Simulation summary

According to HSE06, the orthorhombic BaBi2Se4(001) surface (Cmcm, No. 63) (outermost layer BaSe, subsurface Se, from the bulk band edges) has an ionization energy of 4.84 eV. According to r²SCAN, the orthorhombic MgZnZrO4(001) surface (Imma, No. 74) (outermost layer Zr2O4, subsurface Zn, from the bulk band edges) has an ionization energy of 6.11 eV. At the r²SCAN level, the orthorhombic Sr3VO6(010) surface (Cmc2_1, No. 36) (outermost layer 2 O, subsurface O, V and 3 Sr, from the bulk band edges) shows an ionization energy of 6.45 eV. According to HSE06, the trigonal Rb3Sb2Br9(10-10) surface (P-3m1, No. 164) (outermost layer 2 Br, subsurface RbSbBr, 2 Br and RbSbBr, from the bulk band edges) has an ionization energy of 5.69 eV.